Computed values

GeCl3⁻ + OCH2CF3 channel of dissociative attachment to GeCl3(OCH2CF3) in the gas phase / B2GP-PLYP-D3(BJ)//ωB97X-D3(BJ) (remark: not checked against measurements) / thermodynamic threshold (T = 0 K) -0.08 eV
polar dissociation of an isolated SiHCl2Br molecule to SiHCl2⁺ and Br⁻ by electron impact / PBE0-D3(BJ)//ωB97X-D3(BJ) (remark: not checked against measurements) / thermodynamic threshold (T = 0 K) 8.53 eV
gas-phase ion-pair formation e⁻ + MgCl(NEt2) → MgCl⁻ + NEt2⁺ (rearranged) + e⁻ / B2GP-PLYP-D3(BJ)//ωB97X-D3(BJ) (remark: not checked against measurements) / thermodynamic threshold (T = 0 K) 6.60 eV
SiH3⁺ + P(SiH3) + 2e⁻ fragmentation channel of gas-phase P(SiH3)2 under electron impact / PBE0-D3(BJ)//ωB97X-D3(BJ) (remark: not checked against measurements) / thermodynamic threshold (T = 0 K) 11.12 eV
gas-phase dissociative ionization e⁻ + SiMe3(NEt2) → SiMe3 + NEt2⁺ (rearranged) + 2 e⁻ / PBE0-D3(BJ)//ωB97X-D3(BJ) (remark: not checked against measurements) / thermodynamic threshold (T = 0 K) 8.97 eV
gas-phase dissociative electron attachment e⁻ + GaCl3(NMe3) → GaCl2(NMe3) + Cl⁻ / B2GP-PLYP-D3(BJ)//ωB97X-D3(BJ) (remark: not checked against measurements) / thermodynamic threshold (T = 0 K) 1.06 eV
the gas-phase dissociative ionization e⁻ + ZnI → Zn⁺ + I + 2 e⁻ / PBE0-D3(BJ)//ωB97X-D3(BJ) (remark: not checked against measurements) / thermodynamic threshold (T = 0 K) 10.51 eV
the gas-phase dissociative ionization e⁻ + CClBr2I → CClBr2⁺ + I + 2 e⁻ / CCSD(T)//ωB97X-D3(BJ) / thermodynamic threshold (T = 0 K) 9.54 eV
the gas-phase dissociative electron attachment e⁻ + HfF(NMe2)3 → HfF(NMe2)2 + NMe2⁻ / PBE0-D3(BJ)//ωB97X-D3(BJ) (remark: not checked against measurements) / thermodynamic threshold (T = 0 K) 3.52 eV
dissociative electron attachment to gas-phase BFBr2 yielding BFBr⁻ + Br / B2GP-PLYP-D3(BJ)//ωB97X-D3(BJ) (remark: not checked against measurements) / thermodynamic threshold (T = 0 K) 2.70 eV
dissociation of an isolated CuF(OH) molecule into Cu(OH) and F⁻ upon capture of a free electron / PBE0-D3(BJ)//ωB97X-D3(BJ) (remark: not checked against measurements; the double hybrid and the other functionals disagree) / thermodynamic threshold (T = 0 K) 0.72 eV
polar dissociation of an isolated FeBr2(CO)2 molecule to FeBr(CO)2⁺ and Br⁻ by electron impact / PBE0-D3(BJ)//ωB97X-D3(BJ) (remark: not checked against measurements) / thermodynamic threshold (T = 0 K) 7.31 eV
I⁺ + Hf + 2e⁻ channel in the electron ionization of gas-phase HfI / r2SCAN-D4//ωB97X-D3(BJ) (remark: not checked against measurements; includes a large, rough spin-orbit shift; an atom's spin-orbit lowering may be too small) / thermodynamic threshold (T = 0 K) 13.88 eV
e + TaF3(OH) → F + TaF2(OH)+ + 2e (dissociative ionization, gas phase) / PBE0-D3(BJ)//ωB97X-D3(BJ) (remark: not checked against measurements) / thermodynamic threshold (T = 0 K) 13.14 eV
gas-phase EI fragmentation pathway ZnCl2(CO) + e⁻ → ZnCl(CO) + Cl⁺ + 2e⁻ / B2GP-PLYP-D3(BJ)//ωB97X-D3(BJ) (remark: not checked against measurements; a ligand is only loosely held, with no true bond) / thermodynamic threshold (T = 0 K) 17.30 eV
dissociative electron attachment to gas-phase RhCl2Br yielding RhClBr⁻ + Cl / CCSD(T)//ωB97X-D3(BJ) (remark: not checked against measurements; a ground state's spin is unsure) / thermodynamic threshold (T = 0 K) -1.29 eV
gas-phase ion-pair formation e⁻ + HfEt(NMe2) → HfEt⁺ (rearranged) + NMe2⁻ + e⁻ / ωB97M-V//ωB97X-D3(BJ) (remark: not checked against measurements; the spin-orbit correction may lower a closed shell slightly too much; spin-contaminated) / thermodynamic threshold (T = 0 K) 9.73 eV
the gas-phase dissociative ionization e⁻ + IrCp(NMe3) → Ir(NMe3) + Cp⁺ + 2 e⁻ / PBE0-D3(BJ)//ωB97X-D3(BJ) (remark: not checked against measurements) / thermodynamic threshold (T = 0 K) 11.74 eV
gas-phase dissociative ionization e⁻ + SiCl4(PMe3) → SiCl4 + PMe3⁺ + 2 e⁻ / B2GP-PLYP-D3(BJ)//ωB97X-D3(BJ) (remark: not checked against measurements) / thermodynamic threshold (T = 0 K) 7.91 eV
dissociative electron attachment to gas-phase C2H3 yielding CH2C⁻ + H, parent molecule: vinyl radical / ωB97M-V//ωB97X-D3(BJ) (remark: not checked against measurements) / thermodynamic threshold (T = 0 K) 2.82 eV
the gas-phase ion-pair formation e⁻ + GeMe3(OSiH3) → GeMe3⁺ + SiH3O⁻ + e⁻ / PBE0-D3(BJ)//ωB97X-D3(BJ) (remark: not checked against measurements) / thermodynamic threshold (T = 0 K) 7.85 eV
the gas-phase dissociative ionization e⁻ + AlH2(tBu) → AlH(tBu) + H⁺ + 2 e⁻ / ωB97M-V//ωB97X-D3(BJ) (remark: not checked against measurements) / thermodynamic threshold (T = 0 K) 17.07 eV
gas-phase dissociative electron attachment e⁻ + SnMe(OH)3 → Sn(OH)3⁻ + CH3 / CCSD(T)//ωB97X-D3(BJ) (remark: not checked against measurements) / thermodynamic threshold (T = 0 K) -0.06 eV
gas-phase dissociative ionization e⁻ + HfCp(OH) → HfCp + OH⁺ + 2 e⁻ / PBE0-D3(BJ)//ωB97X-D3(BJ) (remark: not checked against measurements) / thermodynamic threshold (T = 0 K) 18.57 eV